Calculated properties

With PBEsol ΔSCF on r2SCAN+rVV10 geometries, we obtain for an N atom (bonded to 2 H and C, and to Si of the surface; donating an H bond to O) of intact adsorbed (3-aminopropyl)triethoxysilane on dried non-crystalline SiO₂ with strained, surface-exposed Si and free OH at an areal density of 1.4 nm⁻² (coverage 0.69 per nm²) (remark: not checked against measurements; one small patch, and a learned potential made the glass; the surface is metastable, as it has a lower form) a core-level N 1s binding-energy shift (relative to N bonded to 2 H and C in gaseous APTES) of 2.30 eV.

Calculations on a surface Hf atom (bonded to 6 O, and to N of the adsorbate; 1.1 Å below the adsorbate-free surface's top heavy atom) beside intact adsorbed NF3 on clean m-HfO₂(1̄11) (coverage 0.76 per nm²) with HSE06 ΔSCF on r2SCAN+rVV10 geometries (remark: its lab check passed, but had no case like this; at best metastable, as a reacted form is lower; less sure for a transition metal in a compound) yield a ΔBE(Hf 4f7/2) vs. the substrate peak of 0.30 eV.

With HSE, we obtain for an O atom (bonded to 1 H at 0.99 Å and 2 Si at 1.75 to 1.86 Å; bonded to the added H; 0.9 Å into the amorphous SiO2 from the interface) at interstitial H (charge +1; 1.4 Å into the amorphous SiO2 from the interface) in a stack of SiO₂/Si(111) stack (remark: one small model of the interface) a ground-state IAO charge of O of -0.74 e.

With ωB97M-V/SMD//B3LYP-D4 with 12 explicit outer waters, we obtain for aqueous-phase [Cr(NH₂OH)₂(H₂O)₄]3+ (octahedral, quartet, ligand bound by 2 O on N, protonated at amine N ×2; ligand, in any protonation state: hydroxylamine) a Σq_IAO(outer H2O) of 0.70 e.

With r2SCAN+rVV10, we obtain for polar orthorhombic (Pca21) HfO₂ with La on 3.12% of the cation sites and P on 3.12% of the cation sites (stress-free, one quasi-random Hf30LaPO64 cell) an average Bader charge of La of 2.15 e, an average Bader charge of Hf of 2.73 e, an average Bader charge of P of 3.83 e and an average Bader charge of O of -1.37 e.

With LAK on r2SCAN geometries, we obtain for an O atom (bonded to 4 In; 3.48 Å from the defect) at interstitial H (charge +1; as a hydroxyl; nearest metals In at 2.6 Å, In at 2.7 Å, In at 2.7 Å, In at 2.8 Å and In at 2.8 Å) in amorphous oxide of In and Zn in the atomic ratio 5:1 (remark: such values missed their lab check; a learned potential made the glass; the sign means little, as η is near 1) a ¹⁷O quadrupole coupling constant (C_Q) of -1.75 MHz.

With r2SCAN+rVV10 with HSE06 band edges, we obtain for F_Te in Bi3 Sb1 Te6 (R3̄m) (an ordered alloy, on the 3a site with 6 Bi neighbours at a mean 3.26 Å, in the growth that favours it most, with chemical potentials relative to the elements of -3.45 eV for F and -0.22 eV for Te) (remark: the defect may not keep this charge in a larger cell; not checked against measurements) a formation energy E_f of the defect with charge +2 for a Fermi level at the top of the valence band of 1.62 eV.

With binary-encounter-Bethe (BEB) theory on Hartree-Fock orbitals with an ωB97M-V threshold, we obtain for gaseous SeH(NEt2) (name: (diethylamido)hydridoselenium) (remark: not checked against measurements) a k_ion (Maxwellian electrons, k_BT = 2 eV) of 5.9e-16 m³/s, a k_ion (Maxwellian electrons, k_BT = 3 eV) of 4.2e-15 m³/s, a k_ion (Maxwellian electrons, k_BT = 5 eV) of 2.5e-14 m³/s and a k_ion (Maxwellian electrons, k_BT = 10 eV) of 1.2e-13 m³/s.

With HSE06 on r2SCAN+rVV10 geometries, we obtain for a bilayer of GaSe-type GaInSe2 (Se-Ga-In-Se from the bottom) on GaSe-type GaInSe2 (Se-In-Ga-Se from the bottom) in AbbA BccB stacking (sites lettered from the bottom, anions in capitals) (remark: not checked against measurements) an average electrostatic potential at the top-layer atoms relative to the bottom-layer atoms of -12.3 mV.

With transition-state theory on r2SCAN+rVV10, we obtain for one Ne atom in HfAl₂O₅ with an amorphous structure (at one cell's bottleneck, centred 1.75 Å from the nearest atom of the undisturbed glass, closest contact Ne to Al 2.02 Å) (remark: not checked against measurements; a learned potential made the glass; bonds of the glass change; what the saddle joins is unconfirmed; the barrier is only a lower bound for its path; uncertain by an order of magnitude or more; a real film may be far more permeable) a base-10 logarithm of the gas permeability of that cell in mol/(m·s·Pa) at 25 °C in the dilute limit of -71.3, a base-10 logarithm of the gas permeability of that cell in mol/(m·s·Pa) at 200 °C in the dilute limit of -50.2 and a base-10 logarithm of the gas permeability of that cell in mol/(m·s·Pa) at 400 °C in the dilute limit of -39.5.

Calculations on the surface step Ni(PF₃)₄(ads) → Ni(PF₃)₃(ads) + PF₃(ads) on Al/Ni-terminated NiAl(110) with a preadsorbed Al(CH₃) coverage of 4.9 nm⁻² (1.64 nm² cell) with harmonic transition-state theory on optB88-vdW//rev-vdW-DF2 (remark: the same calculation in rev-vdW-DF2 missed its lab check on clean surfaces' barriers; any barrier to entering the layer is left out; only an estimate, as no saddle converged) yield a common logarithm of the reaction probability per surface collision from the gas phase at 300 °C, layer blocking not included of -3.5.

With r2SCAN ΔSCF on r2SCAN+rVV10 geometries, we obtain for a Cl atom (in ClMoO2; bonded to Mo, and to Ga of the surface) of reacted MoO2Cl2 (split into ClMoO2 (on Ga and O) and Cl (on Ga)) on pristine β-Ga₂O₃(010) (coverage 0.73 per nm²) (remark: its lab check passed, but had no case like this; the surface is metastable, as it has a lower form; other products may be lower) a Cl 2p3/2 binding energy (referenced to the vacuum level of the adsorbate-free surface, calibrated to one measured line) of 205.01 eV.

With GGA-PBEsol, we obtain for diffusion of the pair of substitutional Zn and a vacancy on Al sites along the Σ5 (210)[001] symmetric tilt grain boundary in L12 Al3Sc (remark: not checked against measurements) a defect segregation energy, E_seg, from the Al₃Sc bulk to the boundary (negative for attraction) of -1.21 eV.

Calculations on InGaZnO4 (R3m) with Ta on 4% of the In sites (4.9×10²⁰ cm⁻³) (crystal with Ga and Zn in separate layers, periodic array of neutral dopants, at the undoped r2SCAN lattice, no spin-orbit coupling) with r²SCAN (remark: the same calculation in HSE06 missed its lab check) yield a calculated dopant-induced band-gap change ΔE_g between host-derived band edges of -0.024 eV.

With RPBE ΔSCF on r2SCAN+rVV10 geometries, we obtain for a Ru atom (in O3Ru; bonded to 3 O, and to Al of the surface) of reacted RuO4 (split into O3Ru (on Al) and O (on Al)) on clean Al(111) surface (coverage 0.91 per nm²) (remark: not checked against measurements; other products may be lower; less sure for a transition metal in a compound) a work-function-corrected Ru 3d5/2 binding energy shift vs. Ru with 4 bonded O neighbours in RuO₄ vapour (Φ of the adsorbate-free surface added) of -10.52 eV.

With optB88-vdW on rev-vdW-DF2 geometries, we obtain for an ordered monolayer of the sulfonic acid C6H6O3S (R-SO3H → RSO3* + H*, R = phenyl, H* on a surface anion) on uncoated RuO₂(110) substrate (3.4 molecules per nm², 2 per cell) (remark: not checked against measurements; r2SCAN+rVV10's magnetism here may be an artefact; noisy by about 0.05 eV) a bare-substrate work function of 5.75 eV.

Calculations on Brᵢ in Ta (Im3̄m) (most stable site, Br next to 6 Ta) with r²SCAN (remark: rough, from a coarse k-mesh) yield a relaxation volume of 25.9 Å³.

Calculations on the third transition state in the aqueous cleavage of the Si-O bond of Si(NH2)2(OH)-OSiH3 (a cluster model of silicon oxynitride) by two HF (3 further explicit waters, etchant at 1 mol/L, its parts already together, associative path; at this point: Si-O forms and H transfer) with ωB97M-V/SMD//B3LYP-D4 yield a Wiberg bond index (WBI) for the Si-O bond to the departing group of 0.67, an IAO-derived charge of the silicon center of 1.89 e, an intrinsic atomic orbital (IAO) charge of the departing oxygen of -1.02 e and a WBI of the forming Si–O bond of 0.10.

Calculations on Ca on Al's site next to interstitial H in wurtzite AlN (P63mc) (net spin 1 μB at charge -1 and 0 μB at charge -2) with r²SCAN (remark: one charge is never the lowest (negative U); the pair isn't bound at some charges; such values missed their lab check) yield a luminescence band width at 0 K for capture of an electron by the defect with charge -1 of 0.71 eV and a free-to-bound emission linewidth at 0 K (hole capture in charge state -2) of 0.56 eV.

Calculations on a surface N atom (bonded to 3 Ga, and to N of the adsorbate; 0.1 Å below the adsorbate-free surface's top heavy atom) beside intact adsorbed N2O on bare GaN (101̄0) substrate (coverage 1.01 per nm²) with r2SCAN+rVV10 yield a bond distance R(N–Ga) of 1.94 Å and a d(N–N) to the adsorbate of 1.45 Å.

With r²SCAN, we obtain for the Mg_Si-Be_Si associate in 4H-SiC (in its lowest form at each charge) (remark: the spin is unsure; not checked against measurements) a lowest principal value of the elastic dipole tensor for q = -2, E_F = E_VBM (positive = expansive) of -4.9 eV, a middle principal elastic dipole moment at charge -2, Fermi level at VBM (sign convention: positive expands the crystal) of 11.4 eV and a largest elastic dipole eigenvalue at charge -2, Fermi energy at the valence-band maximum (positive if the lattice expands) of 19.8 eV.

Calculations on an O atom (bonded to 2 In, 1 Ga and 1 Zn; 3.03 Å from the defect) at an O vacancy holding two H (charge +2; as one H on metal and a hydroxyl; the missing O was bonded to 4 In; nearest metals In at 2.1 Å, In at 2.3 Å, In at 2.5 Å, In at 2.6 Å and Ga at 3.3 Å) in amorphous In-Ga-Zn oxide (In:Ga:Zn = 4:1:1) with r²SCAN (remark: not checked against measurements; a learned potential made the glass; without the cell's charged background, about 0.2 eV higher per unit of positive charge; with the core hole its sign may differ) yield an initial-state oxygen 1s core-electron binding energy minus its mean value in the film without defects of 0.27 eV and an initial-state oxygen 1s core-electron binding energy minus that of the same atom without the defect of 0.28 eV.

Calculations on a surface O atom (bonded to 2 Ta, and to Ti of the adsorbate; 1.8 Å below the adsorbate-free surface's top heavy atom) beside the adsorbed product of the step O-Ti(OiPr)3* + H2O → O-Ti(OH)(OiPr)2* + iPrOH (earlier: Ti(OiPr)4 binds at O-H and loses OiPr as iPrOH) on a-Ta₂O₅ (4.7 OH/nm²) (coverage 0.79 per nm²) with PBEsol ΔSCF on r2SCAN+rVV10 geometries (remark: its lab check passed, but had no case like this; one small patch, and a learned potential made the glass; the surface is metastable, as it has a lower form; the product may have lower forms) yield an O 1s binding energy (referenced to the vacuum level of the adsorbate-free surface, calibrated to one measured line) of 534.96 eV and a ΔBE(O 1s) vs. the substrate peak of -0.38 eV.

With LAK on r2SCAN geometries, we obtain for a Zn atom (bonded to 4 O; 3.37 Å from the defect) at an O vacancy (charge 0; the missing O was bonded to 1 In and 3 Zn; nearest metals Zn at 1.7 Å, Zn at 1.9 Å, Zn at 2.0 Å, In at 2.6 Å and Zn at 3.1 Å) in amorphous oxide of In and Zn in the atomic ratio 1:5 (remark: such values missed their lab check; a learned potential made the glass; it may ionize in a larger cell) a nuclear quadrupole coupling constant C_Q of ⁶⁷Zn of -7.6 MHz.

With HSE, we obtain for a host O atom near the interface of HfO₂ on Si(001) (0.3 Å into the amorphous HfO2 from interface 1, the upper (001) face of Si against HfO2, total charge +1, reaction: H in a bond of the channel → H on the interface's O) (remark: one path at one site in one model; not checked against measurements) a reaction energy of 0.59 eV.

With LAK on r2SCAN geometries, we obtain for an O atom (bonded to 1 In and 2 Ga; 3.98 Å from the defect) at an O vacancy holding one H (charge -1; as H on metal; the missing O was bonded to 1 In and 3 Ga; nearest metals Ga at 1.8 Å, Ga at 2.0 Å, In at 2.5 Å, Ga at 2.5 Å and Ga at 3.1 Å) in amorphous indium gallium zinc oxide with an atomic ratio of In:Ga:Zn = 1:4:1 (remark: such values missed their lab check; a learned potential made the glass; metals trap two of the electrons, and in HSE06 such forms are almost never as stable as charge +1) a ¹⁷O quadrupole coupling constant (C_Q) of 4.61 MHz.

Calculations on 1,3-cyclohexadiene adsorbed on Rh(100) (chd: 1,3-cyclohexadiene) with rev-vdW-DF2 (remark: this method missed its lab check) yield an adsorption energy, with more negative values meaning stronger binding of -2.68 eV and a formation energy ΔE_f with respect to gaseous CH₄ and H₂ of 3.87 eV.

Calculations on interstitial oxygen in amorphous gallium zinc oxide (Ga:Zn = 5:1) (mean over sites) with DD-PBE0 (remark: a learned potential made the glass; not checked against measurements; a lower hop is often missed) yield a lowest single-hop barrier (charge -2, the spare oxide ion moves on) of 1.09 eV.

With r²SCAN, we obtain for an O atom (bonded to 1 Ga and 3 Zn; 3.32 Å from the defect) at an O vacancy (charge +2; the missing O was bonded to 4 Zn; nearest metals Zn at 2.4 Å, Zn at 2.5 Å, Zn at 2.7 Å, Zn at 2.8 Å and Zn at 3.2 Å) in amorphous Ga-Zn oxide (Ga:Zn = 1:2) (remark: not checked against measurements; a learned potential made the glass; without the cell's charged background, about 0.2 eV higher per unit of positive charge; with the core hole its sign may differ) an initial-state oxygen 1s core-electron binding energy minus its mean value in the film without defects of 0.33 eV and an initial-state oxygen 1s core-electron binding energy minus that of the same atom without the defect of 0.16 eV.

With ωB97M-V//ωB97X-D3(BJ), we obtain for the gas-phase ion-pair formation e⁻ + Si(NMe2)3(OMe) → Si(NMe2)2(OMe)⁻ + NMe2⁺ (rearranged) + e⁻ (remark: not checked against measurements) a thermochemical threshold at 0 K of 8.94 eV.

With r2SCAN on HSE06 geometries, we obtain for the Y_Al-La_Al associate in alpha-Al₂O₃ (charge +1, spin 1/2, about C1 symmetry, nucleus: Al with 6 O at 1.84 to 1.97 Å, 1.87 Å from the atom with the most spin) (remark: the isotropic part lacks core polarization) an isotropic component of the aluminum-27 hyperfine interaction of -9.70 MHz and an axial part b of the aluminum-27 hyperfine interaction (A∥ = A_iso + 2b) of 0.60 MHz.

Calculations on an O vacancy near the interface of amorphous Al2O3 on SnO(001) (7.6 Å into the SnO from interface 2, at a site bonded to 4 Sn, Fermi level at the VBM of SnO, against O2 molecules) with HISS (remark: one site in one model; not converged with the cell's size; not checked against measurements) yield an E_form(q = +2) of 4.57 eV.